Calculated properties

formula	case	functional	remark	C_Q(¹⁷O) [MHz]	quadrupolar asymmetry parameter η<sub>Q</sub>
InGaZnO<sub>4</sub> in a low-density amorphous state at 5.24 g/cm³	O atom (bonded to 1 In, 1 Ga and 1 Zn; 3.86 Å from the defect) at interstitial H (charge -1; as a hydroxyl; nearest metals Ga at 2.5 Å, In at 2.6 Å, In at 2.8 Å, In at 2.8 Å and In at 3.1 Å)	DFT-r2SCAN	such values missed their lab check; a learned potential made the glass; metals trap two of the electrons, and in HSE06 such forms are almost never as stable as charge +1; the sign means little, as η is near 1	4.92	0.98